{"formula": "Sc8As3NS3", "sg": "R-3m, rhombohedral", "xc": "DFT (r2SCAN)", "optical absorption per unit volume of a small spherical particle in water between 400 and 700 nm [μm²/μm³]": 15, "optical absorption per unit volume of a small spherical particle in water between 700 and 1350 nm [μm²/μm³]": 13}
{"formula": "Ti4PtIn", "sg": "C2/m, monoclinic", "xc": "DFT (r2SCAN)", "optical absorption per unit volume of a small spherical particle in water between 400 and 700 nm [μm²/μm³]": 15, "optical absorption per unit volume of a small spherical particle in water between 700 and 1350 nm [μm²/μm³]": 4.4}
{"formula": "BaMg2CoGa", "sg": "P4/mmm", "xc": "DFT (r2SCAN)", "optical absorption per unit volume of a small spherical particle in water between 400 and 700 nm [μm²/μm³]": 14, "optical absorption per unit volume of a small spherical particle in water between 700 and 1350 nm [μm²/μm³]": 5.4}
{"formula": "La6Co2Ru", "sg": "C2/m, monoclinic", "xc": "DFT (r2SCAN)", "optical absorption per unit volume of a small spherical particle in water between 400 and 700 nm [μm²/μm³]": 12, "optical absorption per unit volume of a small spherical particle in water between 700 and 1350 nm [μm²/μm³]": 4.5}
{"formula": "Nb4AlB", "sg": "P4/mcc, tetragonal", "xc": "DFT (r2SCAN)", "optical absorption per unit volume of a small spherical particle in water between 400 and 700 nm [μm²/μm³]": 12, "optical absorption per unit volume of a small spherical particle in water between 700 and 1350 nm [μm²/μm³]": 3.4}
{"formula": "BaHfIr", "sg": "P4/nmm, tetragonal", "xc": "DFT (r2SCAN)", "optical absorption per unit volume of a small spherical particle in water between 400 and 700 nm [μm²/μm³]": 23, "optical absorption per unit volume of a small spherical particle in water between 700 and 1350 nm [μm²/μm³]": 5.7}
{"formula": "CoNi4Pd3", "sg": "I4/mmm", "xc": "DFT (r2SCAN)", "optical absorption per unit volume of a small spherical particle in water between 400 and 700 nm [μm²/μm³]": 16, "optical absorption per unit volume of a small spherical particle in water between 700 and 1350 nm [μm²/μm³]": 2.9}
{"formula": "Nb10Mo", "sg": "C2/m, monoclinic", "xc": "DFT (r2SCAN)", "optical absorption per unit volume of a small spherical particle in water between 400 and 700 nm [μm²/μm³]": 12, "optical absorption per unit volume of a small spherical particle in water between 700 and 1350 nm [μm²/μm³]": 4.4}
{"formula": "ScZrTi", "sg": "P-6m2", "xc": "DFT (r2SCAN)", "optical absorption per unit volume of a small spherical particle in water between 400 and 700 nm [μm²/μm³]": 14, "optical absorption per unit volume of a small spherical particle in water between 700 and 1350 nm [μm²/μm³]": 4.8}
{"formula": "Y2RuIr3Ge4", "sg": "P-4m2, tetragonal", "xc": "DFT (r2SCAN)", "optical absorption per unit volume of a small spherical particle in water between 400 and 700 nm [μm²/μm³]": 18, "optical absorption per unit volume of a small spherical particle in water between 700 and 1350 nm [μm²/μm³]": 6.5}
{"formula": "ScNi2Ge2Si", "sg": "I4/mmm, tetragonal", "xc": "DFT (r2SCAN)", "optical absorption per unit volume of a small spherical particle in water between 400 and 700 nm [μm²/μm³]": 14, "optical absorption per unit volume of a small spherical particle in water between 700 and 1350 nm [μm²/μm³]": 6.6}
{"formula": "Ir2Ga", "sg": "C2/m, monoclinic", "xc": "DFT (r2SCAN)", "optical absorption per unit volume of a small spherical particle in water between 400 and 700 nm [μm²/μm³]": 12, "optical absorption per unit volume of a small spherical particle in water between 700 and 1350 nm [μm²/μm³]": 4.1}